Simulation summary

Na2SrS2 in P-3m1, trigonal by DFT (PBEsol) => single-crystal elastic constant C33 59.90 GPa, single-crystal elastic constant C44 27.36 GPa, Voigt-Reuss-Hill Poisson ratio ν_VRH 0.250, speed of sound (longitudinal, polycrystalline) 5.105 km/s, isotropic aggregate VS 2.948 km/s, Debye temperature from elastic constants 336.8 K
V2Ti3C3N2 in I4/mmm, tetragonal by DFT (PBEsol) => single-crystal elastic constant C33 618.1 GPa, single-crystal elastic constant C44 189.8 GPa, Voigt-Reuss-Hill Poisson ratio ν_VRH 0.209, speed of sound (longitudinal, polycrystalline) 10.28 km/s, isotropic aggregate VS 6.231 km/s, Debye temperature from elastic constants 978.5 K
Sc3HfZn4 in P4/mmm by DFT (r2SCAN) => single-crystal elastic constant C33 128.6 GPa, single-crystal elastic constant C44 79.66 GPa, Voigt-Reuss-Hill Poisson ratio ν_VRH 0.264, speed of sound (longitudinal, polycrystalline) 4.937 km/s, isotropic aggregate VS 2.795 km/s, Debye temperature from elastic constants 351.6 K
Al4CoCu2 in P4/mmm, tetragonal by HISS => single-crystal elastic constant C33 225.1 GPa, single-crystal elastic constant C44 103.8 GPa, Voigt-Reuss-Hill Poisson ratio ν_VRH 0.264, speed of sound (longitudinal, polycrystalline) 6.730 km/s, isotropic aggregate VS 3.812 km/s, Debye temperature from elastic constants 530.0 K
MnRh2Ga4 in P4/mmm by DFT (PBEsol) => single-crystal elastic constant C33 210.7 GPa, single-crystal elastic constant C44 64.05 GPa, largest atomic spin magnetic moment 2.035 μ_B, Voigt-Reuss-Hill Poisson ratio ν_VRH 0.340, speed of sound (longitudinal, polycrystalline) 5.021 km/s, isotropic aggregate VS 2.469 km/s
Cu3Ru2Mo3 in R32, rhombohedral by DFT (PBEsol) => single-crystal elastic constant C33 309.4 GPa, single-crystal elastic constant C44 71.44 GPa, Voigt-Reuss-Hill Poisson ratio ν_VRH 0.346, speed of sound (longitudinal, polycrystalline) 5.713 km/s, isotropic aggregate VS 2.775 km/s, Debye temperature from elastic constants 388.7 K
C5N4 in R3c, rhombohedral by rev-vdW-DF2 => single-crystal elastic constant C33 30.56 GPa, single-crystal elastic constant C44 7.08 GPa, Voigt-Reuss-Hill Poisson ratio ν_VRH 0.150
Pt2AgIn4 in R-3m, on the lattice of Ni2AgIn4 by DFT (PBEsol) => single-crystal elastic constant C33 245.2 GPa, single-crystal elastic constant C44 50.36 GPa, Voigt-Reuss-Hill Poisson ratio ν_VRH 0.452